Calculated properties

compound & case & functional & remark & result \\
\hline
F-doped amorphous In-Zn-O (one F_O, In:Zn = 2:1) & E_F = E_CBM, μ referenced to ½F2 and ½O2 & HSE06 & a learned potential made the glass; not checked against measurements; some sites trap no further electrons & formation energy spread (1σ) over sites at charge +1 0.25 eV \\
an O vacancy holding one H in amorphous In-Sc oxide (In:Sc = 5:1) & Fermi level at the conduction band minimum, against ½O2 and ½H2 & r2SCAN & a learned potential made the glass; not checked against measurements & formation energy spread (1σ) over sites at charge +1 0.24 eV \\
substitutional fluorine impurity (F_O) in amorphous In-Ga-Zn-O of composition In:Ga:Zn = 1:3:2 & E_F = E_CBM, μ referenced to ½F2 and ½O2 & HSE06 & a learned potential made the glass; not checked against measurements & formation energy spread (1σ) over sites at charge +1 0.37 eV \\
an O vacancy in amorphous Sn-Zn oxide (Sn:Zn = 1:1) & Fermi level at the conduction band minimum, against ½O2 & DD-PBE0 & a learned potential made the glass; not checked against measurements & formation energy spread (1σ) over sites at charge +2 0.71 eV \\